First-principles data

Formula & Functional & Remark & Site-exchange rate per path with a top-layer atom, 25 °C [s⁻¹] & Site-exchange rate per path with a top-layer atom, 100 °C [s⁻¹] & Site-exchange rate per path with a top-layer atom, 250 °C [s⁻¹] & Site-exchange rate per path with a top-layer atom, 400 °C [s⁻¹] \\
\hline
single Co adatom on Si-substituted Al(111) (Si in 1/4 of the top layer) & transition-state theory on PBEsol & not checked against measurements; the adatom is metastable, as it's lower once it enters or rearranges the surface; it's partly embedded in the top layer; the added element's arrangement is assumed; the prefactor is assumed, and may be tenfold off; only a scale, as the barrier is under 3 kT & 2.4e+12 & 3.7e+12 & 6.4e+12 & 9.3e+12 \\
one Ta adatom on the Cu(100) surface biaxially compressed by 3% & transition-state theory on r2SCAN+rVV10 & not checked against measurements; functionals disagree on its spin; the prefactor is assumed, and may be tenfold off & 4.6 & 1100 & 530000 & 1.6e+07 \\
single Cu adatom on Bi-substituted Ru(0001) (Bi in 1/4 of the top layer) & transition-state theory on RPBE with PBEsol's prefactor & not checked against measurements; the clean slab's structure differs between functionals; the added element's arrangement is assumed; the prefactor is assumed, and may be tenfold off & 64 & 9700 & 2.9e+06 & 6.9e+07 \\
lone Si ad-atom on Ag(110) & transition-state theory on r2SCAN+rVV10 & this method missed its lab check on barriers; the prefactor is assumed, and may be tenfold off & 5.6e+07 & 5.2e+08 & 6.6e+09 & 2.7e+10 \\
a single Ta adatom on Mg(0001) & transition-state theory on r2SCAN+rVV10 & this method missed its lab check on barriers; a lower route may have been missed; the prefactor is assumed, and may be tenfold off & 150 & 15000 & 2.8e+06 & 5.2e+07 \\
lone Si ad-atom on Mo(100) & transition-state theory on r2SCAN+rVV10 with PBEsol's prefactor & this method missed its lab check on barriers; the slab's magnetism may be an artefact; the prefactor is assumed, and may be tenfold off & 8.3e-22 & 5.6e-15 & 3.4e-07 & 0.0071 \\
a single Si adatom on Ir(110) & transition-state theory on r2SCAN+rVV10 with PBEsol's prefactor & this method missed its lab check on barriers; the program warned about an electronic state; the slab's magnetism may be an artefact; the prefactor is assumed, and may be tenfold off & 2.3e-06 & 0.0097 & 130 & 26000 \\